Calculated properties

niobium(IV) sulfide, Cl_S center in a sheet, 1 in 24
functional: r2SCAN meta-GGA
N(E) within ~0.4 eV of EF: 0.393 states/eV per atom

SnPbS2, slab model of the (110) surface, about 12 Å thick ({100} on the underlying cubic axes)
functional: rev-vdW-DF2
electron affinity (EA): 3.3 eV

ScTaB2 in Pmn2_1, no. 31, (100) face, 6.3 Å film
functional: PET-OMAD-S (machine-learned potential)
surface energy σ: 3.0 J/m²

MgZnO2 in R-3m, (11-20) surface, 4.6 Å film
functional: DFT (PBE)
average distance from each atom to its closest neighbor: 2.072 Å
film thickness t from the outermost nuclear positions: 2.947 Å
minimum nearest-neighbour distance: 2.027 Å

GeSb2SeTe3 in R3m
functional: r2SCAN+rVV10
harmonic average of the effective mass of holes over crystal directions: 0.661 m₀

ZrS2 in P21/c, (010) surface, 6.3 Å film
functional: DFT (PBEsol)
average distance from each atom to its closest neighbor: 2.417 Å
film thickness t from the outermost nuclear positions: 5.005 Å
minimum nearest-neighbour distance: 2.347 Å

HfZrC2 in P4/mmm, no. 123
functional: DFT (PBEsol)
calculated energy band gap: 0.0 eV

Ga3B3As5N in P31m, no. 157
functional: DFT (PBEsol)
calculated energy band gap: 1.0 eV

rutile tin(IV) oxide, (100) face, 4.8 Å film
functional: HSE06 hybrid DFT
ionisation energy: 9.2 eV
experimental value: SnO2 (P42/mnm): ionisation energy = 8.6 eV

Li4Ag2InBi in R3m, no. 160, (11-20) face, 11.6 Å film
functional: RPBE
N(E) within ~0.2 eV of EF: 0.282 states/eV per atom

InAlN2 in P3m1, no. 156, (11-20) face, 6.6 Å film
functional: DFT (PBEsol)
electron affinity (EA): 4.3 eV

Ga3AlN4 in P3m1, no. 156, Va_Ga^{×} center (site 2 of 3), 32-atom cell, from the pure elements
functional: SevenNet-l3i5 (machine-learned potential)
formation energy: 7.1 eV

MgTiO3 in C2/m, (001) surface, 19.1 Å film
functional: DFT (PBEsol)
ionisation energy: 6.5 eV

Mg2SnSiN4 in I-4, no. 82, Sn_Mg^{×} center (site 1 of 2), 32-atom cell, from the pure elements
functional: DFT (PBE)
remark: doubtful: it includes the strain energy of another functional's geometry
formation energy: 5.1 eV

Ge8Te5Se3, sheet
functional: DFT-LDA
electron affinity (EA): 3.6 eV

NiRuAl2 in P4/mmm, no. 123
functional: LDA (VWN)
calculated energy band gap: 0.0 eV